Computed values

compound  case  method  remark  result
atomic H on the GaN(0001) surface with its top Ga atoms 75% OH-capped and 25% H2O-capped  0.95 adsorbates per nm²  r²SCAN+rVV10  a self-trapped state could be lower; the gap nearly closes, so it's sensitive to the cell and method; distant slab atoms move, so it may depend on the cell's size; the slab has an unscreened polarization field; the surface is metastable, as it has a lower form  sum of the net atomic Bader charges over the adsorbate 0.65 e; vacuum energy level shift on adsorption -1.49 eV; size of the Hirshfeld-partitioned spin moment on the adsorbed species 0.00 μB
atomic N on rutile TiO2(110) with no coadsorbates  0.87 adsorbates per nm²  r²SCAN+rVV10  at best metastable, as a reacted form is lower in r2SCAN+rVV10  sum of the net atomic Bader charges over the adsorbate -0.32 e; vacuum energy level shift on adsorption 0.02 eV; size of the Hirshfeld-partitioned spin moment on the adsorbed species 0.61 μB
CH3CHNHCH3 on Rh(111)  -  rev-vdW-DF2  -  Bader net charge Q_ads 0.06 e; adsorption-induced work function shift Δφ for a surface area of 1.01 nm² per adsorbate -1.10 eV; highest adsorbate normal-mode frequency (harmonic approximation) 3307 cm-1
Mo(PF2)2(PF3)2 on Mo(110)  -  rev-vdW-DF2  some starts fell apart, so it may be short-lived  Bader net charge Q_ads -1.36 e; adsorption-induced work function shift Δφ for a surface area of 1.75 nm² per adsorbate 0.56 eV; highest adsorbate normal-mode frequency (harmonic approximation) 836 cm-1
CH3O adsorbed on Ru(10-11)  -  rev-vdW-DF2  -  Bader net charge Q_ads -0.46 e; adsorption-induced work function shift Δφ for a surface area of 0.93 nm² per adsorbate -0.65 eV; highest adsorbate normal-mode frequency (harmonic approximation) 3020 cm-1
IrO adsorbed on Ir(111) precovered with 7.8 O per nm²  1.03 nm² cell  rev-vdW-DF2  -  Bader net charge Q_ads 0.03 e; Δφ on adsorption 0.37 eV; highest adsorbate normal-mode frequency (harmonic approximation) 934 cm-1
Pt(MeCp)Me3 adsorbed on bare β-Ga2O3(010)  undissociated, 0.73 molecules/nm²  r²SCAN+rVV10  partly dissociated, with a bond stretched by over 18%; the surface is metastable, as it has a lower form  sum of the net atomic Bader charges over the adsorbate 0.27 e; vacuum energy level shift on adsorption -1.05 eV
2,2,6,6-tetramethyl-3,5-heptanedione (enol) adsorbed on TiN(111), with a full layer of NH in the places of the next N  undissociated, 0.68 molecules/nm²  r²SCAN+rVV10  an idealized termination  sum of the net atomic Bader charges over the adsorbate -0.04 e; ΔΦ -0.16 eV
H2S adsorbed on the hydroxylated (-111) surface of monoclinic HfO2 carrying 2.3 terminal OH, 2.3 bridging OH and 2.3 H2O per nm²  undissociated, 0.76 molecules/nm²  r²SCAN+rVV10  at best metastable, as a reacted form is lower in r2SCAN+rVV10  sum of the net atomic Bader charges over the adsorbate 0.06 e; vacuum energy level shift on adsorption -0.28 eV
NF3 on fluorinated wurtzite ZnO(10-10) with 11.9 F/nm²  undissociated, 0.75 molecules/nm²  r²SCAN+rVV10  the surface is metastable, as it has a lower form; at best metastable, as a reacted form is lower in r2SCAN+rVV10  sum of the net atomic Bader charges over the adsorbate 0.00 e; vacuum energy level shift on adsorption -0.12 eV
Ni(CO)2 on Al/Ni-terminated NiAl(110)  -  rev-vdW-DF2  -  Bader net charge Q_ads -0.64 e; adsorption-induced work function shift Δφ for a surface area of 0.94 nm² per adsorbate 0.44 eV; highest adsorbate normal-mode frequency (harmonic approximation) 2018 cm-1
AlMe2Cl adsorbed on AlN(0001), with NH2 on three in four of the top Al atoms and NH3 on the rest  coverage 1.00 per nm², intact  r²SCAN+rVV10  the slab has an unscreened polarization field  sum of the net atomic Bader charges over the adsorbate 0.01 e; vacuum energy level shift on adsorption 1.51 eV
AlH(CH3)2Cl* on Al-terminated Al3Ti(110)  -  rev-vdW-DF2  -  Bader net charge Q_ads -1.36 e; adsorption-induced work function shift Δφ for a surface area of 1.4 nm² per adsorbate -0.03 eV; highest adsorbate normal-mode frequency (harmonic approximation) 3009 cm-1
W(CH3)Br on W(110)  -  rev-vdW-DF2  -  Bader net charge Q_ads -0.52 e; adsorption-induced work function shift Δφ for a surface area of 1.14 nm² per adsorbate -0.53 eV; highest adsorbate normal-mode frequency (harmonic approximation) 2943 cm-1
atomic F adsorbed on hydroxylated α-Al2O3(0001), with 15.3 bridging OH per nm²  0.73 adsorbates per nm²  r²SCAN+rVV10  at best metastable, as a reacted form is lower in r2SCAN+rVV10  sum of the net atomic Bader charges over the adsorbate -0.48 e; vacuum energy level shift on adsorption 0.52 eV; size of the Hirshfeld-partitioned spin moment on the adsorbed species 0.48 μB
atomic N adsorbed on bare α-quartz SiO2(0001), closed by siloxane bridges  0.70 adsorbates per nm²  r²SCAN+rVV10  at best metastable, as a reacted form is lower in r2SCAN+rVV10  sum of the net atomic Bader charges over the adsorbate 0.00 e; vacuum energy level shift on adsorption 0.01 eV; size of the Hirshfeld-partitioned spin moment on the adsorbed species 2.95 μB
NbCl5 on Si(100)(2×1) with a single OH and a single H on each dimer, the OH groups aligned on one side of the row  undissociated, 0.85 molecules/nm²  r²SCAN+rVV10  -  sum of the net atomic Bader charges over the adsorbate -0.13 e; vacuum energy level shift on adsorption 0.66 eV
HNMe2 adsorbed on a free monolayer of h-BN  undissociated, 0.74 molecules/nm²  r²SCAN+rVV10  -  sum of the net atomic Bader charges over the adsorbate 0.02 e; vacuum energy level shift on adsorption -0.33 eV
CHCC* on Si-terminated TaSi2(10-12)  -  rev-vdW-DF2  the surface itself rearranges  Bader net charge Q_ads -2.29 e; adsorption-induced work function shift Δφ for a surface area of 1.53 nm² per adsorbate -0.19 eV; highest adsorbate normal-mode frequency (harmonic approximation) 3015 cm-1
SiH3SiH2(ads) on CoSi2(111) with Si termination and a precoverage of 16.1 Si/nm²  cell cross-section 1.12 nm^2  rev-vdW-DF2  -  Bader net charge Q_ads 0.14 e; Δφ on adsorption -0.27 eV; highest adsorbate normal-mode frequency (harmonic approximation) 2163 cm-1
CH3CCH2N(CH3)CH3 on Ni/Si-terminated NiSi(111)  -  rev-vdW-DF2  -  Bader net charge Q_ads -1.25 e; adsorption-induced work function shift Δφ for a surface area of 1.16 nm² per adsorbate -1.24 eV; highest adsorbate normal-mode frequency (harmonic approximation) 3041 cm-1
pyridine adsorbed on fluorinated bixbyite In2O3(111), with 3.4 bridging F per nm²  coverage 0.56 per nm², intact  r²SCAN+rVV10  -  sum of the net atomic Bader charges over the adsorbate 0.12 e; vacuum energy level shift on adsorption -0.61 eV
Si2Cl6 adsorbed on bare Cu(111)  coverage 1.14 per nm², intact  r²SCAN+rVV10  at best metastable, as a reacted form is lower in r2SCAN+rVV10  sum of the net atomic Bader charges over the adsorbate -0.07 e; ΔΦ -0.59 eV
SiH3CH3 adsorbed on Si-terminated IrSi(011) (axes b < a < c) precovered with 3.2 (Cp) per nm²  1.57 nm² cell  rev-vdW-DF2  -  Bader net charge Q_ads 0.00 e; Δφ on adsorption -0.06 eV; highest adsorbate normal-mode frequency (harmonic approximation) 3023 cm-1
Al(N(CH3)2)3Cl adsorbed on Al/Co-terminated CoAl(110)  -  rev-vdW-DF2  -  Bader net charge Q_ads -0.69 e; adsorption-induced work function shift Δφ for a surface area of 1.6 nm² per adsorbate -0.39 eV; highest adsorbate normal-mode frequency (harmonic approximation) 3081 cm-1
HfCl4 on the Ge(100)-(2×1):H surface, one H on every dimer atom  undissociated, 0.78 molecules/nm²  r²SCAN+rVV10  -  sum of the net atomic Bader charges over the adsorbate -0.08 e; vacuum energy level shift on adsorption 0.38 eV
Al(CH3)/γ-TiAl(110) (Al-terminated)  -  rev-vdW-DF2  -  Bader net charge Q_ads -0.11 e; adsorption-induced work function shift Δφ for a surface area of 1.37 nm² per adsorbate -0.08 eV; highest adsorbate normal-mode frequency (harmonic approximation) 3016 cm-1
SiCl3 adsorbed on Si-terminated tetragonal MoSi2(112) precovered with 3.2 CH per nm²  cell cross-section 1.24 nm^2  rev-vdW-DF2  -  Bader net charge Q_ads -0.37 e; Δφ on adsorption 0.52 eV; highest adsorbate normal-mode frequency (harmonic approximation) 529 cm-1
Me-amd adsorbed on Si-terminated MnP-type RhSi(011) (axes b < a < c)  Me-amd: N,N'-dimethylacetamidinate  rev-vdW-DF2  -  Bader net charge Q_ads -0.84 e; adsorption-induced work function shift Δφ for a surface area of 1.58 nm² per adsorbate -1.09 eV; highest adsorbate normal-mode frequency (harmonic approximation) 3090 cm-1
HfCl4 adsorbate on a clean ZrN(100) substrate  undissociated, 0.73 molecules/nm²  r²SCAN+rVV10  -  sum of the net atomic Bader charges over the adsorbate -0.89 e; ΔΦ 0.86 eV
SiHMe3 adsorbed on bare cubic TaN(100), distorted  undissociated, 0.65 molecules/nm²  r²SCAN+rVV10  the thin slab distorts; the surface is metastable, as it has a lower form; at best metastable, as a reacted form is lower in r2SCAN+rVV10  sum of the net atomic Bader charges over the adsorbate 0.01 e; ΔΦ -0.58 eV
SiMe2(NMe2)2 adsorbed on bare Ti(0001)  coverage 0.84 per nm², intact  r²SCAN+rVV10  the slab's magnetism is unchecked; the slab's magnetism is probably much exaggerated; at best metastable, as a reacted form is lower in r2SCAN+rVV10; some Bader basins are ill defined  sum of the net atomic Bader charges over the adsorbate -0.28 e